Calculated properties

amorphous-phase InGaZnO4, In atom (neighbours O at 2.12, 2.17, 2.19, 2.31 and 2.63 Å; H at 1.78 Å; nearest metal Zn at 3.08 Å; 1.78 Å from the defect) at an O vacancy holding one H (charge +1; as H on metal; the missing O was bonded to 1 In, 1 Ga and 1 Zn; nearest metals In at 1.9 Å, Ga at 2.3 Å, Zn at 2.4 Å, In at 2.8 Å and In at 3.4 Å) by r²SCAN ΔSCF (remark: not checked against measurements; a learned potential made the glass; without the cell's charged background, about 0.2 eV higher per unit of positive charge) → core-level In 3d binding-energy shift (relative to its element's mean in the defect-free film) -0.05 eV